DFT results

titanium monoselenide (101̄0) [P6₃/mmc]/hafnium silicate (101) [I4₁/amd]; r2SCAN+rVV10 (remark: this method failed a lab check: work of separation); W_sep: 0.537 J m-2
NaHoS₂ (101̄4) [R3̄m]/rubidium fluoride (100) [Fm3̄m]; r2SCAN+rVV10; W_sep: 0.734 J m-2; closest atomic contact across the interface: 2.25 Å; interface dipole: 3.01 eV